Calculated properties

CrP2O7 [P21]
functional: PBE+U
largest local magnetic moment (spin contribution): 2.210 μ_B

TaNBr [P-3m1]
functional: PBE+D3(BJ)
ΔE_f: -0.55 eV/atom

ordered AlTa0.5Nb0.5O4 [Pnc2], (100) biaxial strain, ε = -0.75%
functional: GGA-PBEsol
average volume per atom: 9.9 Å3/atom

Y4P2O3 [P-6m2]
functional: GGA-PBEsol
ΔE_f: -2.50 eV/atom